Simulation summary

cubic NiGaSn (331) surface in F-43m, spin polarization neglected
functional: r2SCAN+rVV10
surface energy γ: 1.30 J m⁻²

orthorhombic ScNiP (210) surface in Pnma, spin polarization neglected
functional: r²SCAN
surface energy γ: 1.40 J m⁻²